{"formula": "triclinic PbHg2MgTe3S", "sg": "#1", "xc": "PBEsol", "E_form [eV per atom]": -0.34}